Simulation summary

Compound  Symmetry  System  Functional  Remark  Minimum Ti–Al distance at maximum stress among atoms that are neighbors in the unstrained crystal [Å]  Length of the longest original Ti–Al bond at the stress maximum [Å]  d_min(Ti–Ti) at peak stress (neighbor pairs of the unstrained lattice) [Å]  Maximum Ti-Ti distance at maximum stress among pairs that are neighbors at zero strain [Å]  d_min(Al–Al) at peak stress (neighbor pairs of the unstrained lattice) [Å]  Maximum Al-Al distance at maximum stress among pairs that are neighbors at zero strain [Å]
tetragonal TiAl  P4/mmm  L1₀, compressive loading along [100], remaining stress components relaxed to zero  r2SCAN  run without spin, though a magnetic state lies lower at the highest stress  2.77  3.02  2.71  2.71  2.71  2.71